DFT results

compound; space group; case; theory; remark; result
3R-MoSe₂; -; ultrathin sheet, 4 layers; rev-vdW-DF2; -; electron effective mass 0.64 m0
ScIn4AlN6; Pm; -; LDA; doubtful: it includes the strain energy of another functional's geometry; formation enthalpy -0.6 eV/atom
trigonal Al₃BGa₅N₁₂Sc₃; P31m, trigonal; -; PBEsol; -; "hole effective mass mh* harmonically averaged over directions 0.783 m0; Hill-averaged shear modulus GH 68.99 GPa; modulus of elasticity (Hill average) 183.7 GPa; highest Γ-point phonon frequency of the simulation cell 787.5 cm-1; mixing energy relative to ScGa₂AlN₄ and ScB₂AlN₄ in the P3m1 structure -4.904 meV per atom; Poisson's ratio (Voigt–Reuss–Hill average) 0.332"
rhombohedral AlBi₃O₆; R3, rhombohedral; Sn on the Bi site (Sn_Bi) (site 3 of 3), 1 in 9; revPBE; doubtful: it includes the strain energy of another functional's geometry; substitution energy E_sub 0.7 eV